Computed values

Ca2KNpO6 (space group #146); DFT (r2SCAN); computed least direct gap 1.53 eV; computed band gap with spin-orbit coupling 1.24 eV
HfRh2Ti (space group #123); DFT (r2SCAN); volume 15.9 Å³ per atom
Pt5GeAs (space group P4/mmm); DFT (r2SCAN); mean Bader basin volume (Pt) 17.3 Å³; mean Bader basin volume (Ge) 12.3 Å³; mean Bader basin volume (As) 12.9 Å³
Ce2Cl3O (space group #12); r²SCAN+U shifted to the HSE06 gap; refractive index at long wavelengths 2.20; electronic permittivity 4.82; refractive index at 589 nm 1.75; birefringence at long wavelengths 0.083; birefringence at 589 nm 1.037; onset of direct absorption at 1 per μm 1.79 eV
Ag2FeGeS4 (space group #82); r²SCAN shifted to the HSE06 gap; refractive index at long wavelengths 2.53; electronic permittivity 6.38; refractive index at 589 nm 2.82; birefringence at long wavelengths 0.038; birefringence at 589 nm 0.131; onset of direct absorption at 1 per μm 2.20 eV
Pt2VAl (space group P4/mmm); DFT (r2SCAN); interband ε2 (3 eV) 17; interband ε2 (5 eV) 12
Al2Pt5Si (space group #55); DFT (r2SCAN); mean Bader basin volume (Pt) 19.6 Å³; mean Bader basin volume (Al) 5.1 Å³; mean Bader basin volume (Si) 7.8 Å³
GeLa8P3Te4 (space group #166); r²SCAN+rVV10; shear modulus 37.5 GPa; Young's modulus 94.6 GPa; Poisson ratio 0.26; density 5.99 g/cm³; hydrostatic bulk modulus 66.4 GPa; universal anisotropy index 1.5